Calculated properties

Ti-Co-Ni-Ga compound TiCoNiGa in #216, (110) face, film 4.1 angstroms in thickness by PBEsol -> work function 4.26 eV
RuPdGa2, (110) film, about 9 Å thick, with Sn for the outermost Ga by v2-sregTM -> DOS within ~0.2 eV of EF 0.424 states/eV per atom
Y-Co-Ga compound YCo₃Ga₂ in #191, Ti incorporated on the Y sublattice (6-fold site), 1/6 substitution by PBEsol -> DOS within ~0.4 eV of EF 1.058 states/eV per atom, DOS spin polarization near EF -23.64 %, net spin magnetization integrated over the cell 4.706 μB, maximum local spin moment 0.879 μB
Pd-Ag compound PdAg₂ in #139 by r2SCAN -> DOS within ~0.2 eV of EF 0.335 states/eV per atom, average Fermi velocity 9.304 10⁵ m/s
Mg-Pt-Al compound MgPt₆Al in #123, neutral Al-site vacancy, 32 atoms per supercell, pure elements as reference by mBEEF (remark: doubtful: it includes the strain energy of another functional's geometry) -> defect formation enthalpy ΔHf 4.15 eV
In3Al3P5As in Pmm2, neutral P vacancy (site 3 of 5), 24-atom cell, from the pure elements by LDA (remark: doubtful: it includes the strain energy of another functional's geometry) -> defect formation enthalpy ΔHf 4.00 eV
La2Au4Al3Si in P-4m2 by r2SCAN -> DOS within ~0.4 eV of EF 0.460 states/eV per atom
CuInSn in P4/nmm by r2SCAN -> a-axis length 4.487 Å, lattice parameter c 6.393 Å
ordered Sn₀.₂₅Ge₀.₅Si₀.₂₅S₂ in #3 by HSE06 -> shear modulus (VRH average) 14.49 GPa, Young's modulus E in the Hill approximation 35.34 GPa, Poisson's ratio (Voigt–Reuss–Hill average) 0.220, polycrystalline longitudinal elastic wave velocity vl 3.667 km s⁻¹, transverse wave speed cT in a polycrystalline solid 2.198 km s⁻¹, Debye temperature (elastic) 246.6 K
Hf2Nb2Zn in I4/mmm, (110) surface, 9.4 Å film by PET-OMAD-S (machine-learned potential) -> γ_surf 1.81 J/m2
Co-Ga-Ni compound Co₈Ga₇Ni in #227, dopants on mutually distant sites by PBEsol (remark: doubtful: the cells may be in different spin or electronic states, so their differences needn't come from the stated change) -> pair interaction energy (negative = attractive) -0.056 eV
Pt6AuCu5 in Immm by PBEsol (remark: without LO-TO splitting) -> highest optical phonon frequency at Γ 237 cm^-1
(110) half-Heusler BiNiSc surface, film 10.9 angstroms in thickness by LDA -> work function 4.06 eV
Hf₂ZnN (hafnium zinc nitride) in #166 by PBEsol -> Debye temperature (elastic) 360.8 K
(112̄0) Y₃PSe₂ surface in #164, film 8.0 angstroms in thickness by rev-vdW-DF2 -> DOS within ~0.2 eV of EF 0.613 states/eV per atom
MgSc3Fe2 in P4/mmm, (101) surface, 11.9 Å film by PBEsol -> calculated band-gap energy 0.00 eV
Sr3Ag2Zn2P4 in P-3m1, Si substituting for P (4-fold site), 1 in 16 by PET-OMAD-S (machine-learned potential) -> energy of substitution 1.55 eV
HgBiAs (mercury bismuth arsenide), (112̄0)-oriented film, roughly 8 Å in thickness, outermost Hg sites occupied by In by HSE06 -> calculated band-gap energy 0.00 eV
Ca₃InN₃ (calcium indium nitride) in #63, (001) face, film 12.5 angstroms in thickness by r2SCAN -> ionization potential 3.60 eV
Ni2GaSi in P4/mmm, Zn substituting for Ni, 1 in 16 by HSE06 -> DOS within ~0.4 eV of EF 0.169 states/eV per atom
Fe-Co-Pd compound Fe₂Co₃Pd₃ in #156, (112̄0) face, film 5.3 angstroms in thickness by PBEsol -> DOS within ~0.2 eV of EF 1.032 states/eV per atom, DOS spin polarization near EF -69.47 %, maximum local spin moment 2.962 μB
Ba₂SrIn₂P₄ (barium strontium indium phosphide) in #12 by r2SCAN -> average volume per atom 28.4 Å³/atom
Ga₃In₃As₅Sb in #25 by r2SCAN -> a-axis length 4.216 Å, b lattice parameter 12.62 Å, lattice parameter c 5.984 Å
TaWMo₂P₄ (tantalum tungsten molybdenum phosphide) in #156 by PBEsol -> average volume per atom 14.5 Å³/atom